Within PBE0@PBE, orthorhombic Li2TaNbO6 [No. 25] is found to have a calculated band gap of 4.51 eV.

Within MACE-MPA-0+D3(BJ) (machine-learned potential), monoclinic LaScTa2O8 [No. 5] is found to have a lowest optical phonon at the zone centre (negative if imaginary) of 75.75 cm⁻¹.